CsKMg2Sb2 in P4mm, neutral Cs interstitial, 24-atom cell by r²SCAN -> maximum host-atom displacement 0.560 Å
Rh4TiCa2As3 in P-4m2, neutral Ca interstitial, calculated in a cell of 30 atoms by r²SCAN -> maximum host-atom displacement 2.018 Å